First-principles data

Q: What does DFT (r2SCAN) give for sodium lutetium fluoride (P4/mmm)?
A: The volume is 12.6 Å³ per atom.

Q: What does r2SCAN+U give for Pt2CrO6 (P42/mnm)?
A: The volume is 10.5 Å³ per atom.

Q: What does DFT (r2SCAN) give for Cs2SbF5 (Cm)?
A: The volume is 21.3 Å³ per atom.

Q: What does r2SCAN+rVV10 give for Nd4As3H3 (I-43d)?
A: The volume is 18.7 Å³ per atom.